Calculated properties

## monoclinic HfO2, Ti_i center, charge +1, spin 1/2, about Ci symmetry, nucleus: O with 4 Hf at 2.15 to 2.29 Å, 3.13 Å from the atom with the most spin, mean of 2 alike
PBEsol on HSE06 geometries results
isotropic ¹⁷O hyperfine coupling a: -10.4 MHz
axial ¹⁷O hyperfine coupling b (A∥ = a + 2b): -3.56 MHz
quadrupole coupling eQVzz/h of ¹⁷O: 0.47 MHz
net spin on the atom (in its Voronoi cell): 0.033 electrons

## quartz (SiO2) in P3_221, No. 154, Pt_i center, charge -1, spin 1/2, about C1 symmetry, nucleus: O with 2 Si at 1.61 to 1.64 Å, 3.12 Å from the atom with the most spin
DD-PBE0 on HSE06 geometries results
remark: this charge is never the stable one
isotropic ¹⁷O hyperfine coupling a: -37.9 MHz
axial ¹⁷O hyperfine coupling b (A∥ = a + 2b): -2.75 MHz
quadrupole coupling eQVzz/h of ¹⁷O: -5.61 MHz
net spin on the atom (in its Voronoi cell): 0.040 electrons

## alpha-Al2O3 in R-3c, interstitial O next to interstitial O, charge -1, spin 1/2, about C1 symmetry, nucleus: O with 4 Al at 1.83 to 1.99 Å, 2.29 Å from the atom with the most spin
DD-PBE0 on HSE06 geometries results
remark: this charge is never the stable one
isotropic ¹⁷O hyperfine coupling a: -10.2 MHz
axial ¹⁷O hyperfine coupling b (A∥ = a + 2b): -3.20 MHz
quadrupole coupling eQVzz/h of ¹⁷O: 2.49 MHz
net spin on the atom (in its Voronoi cell): 0.016 electrons